Simulation summary

| compound | system | theory | magnetic moment [μB per atom] |
|---|---|---|---|
| Ni1 O1 | 2D slab, uniaxially strained in-plane by +1.6%, normal to a shortest lattice vector | PBE | 0.60 |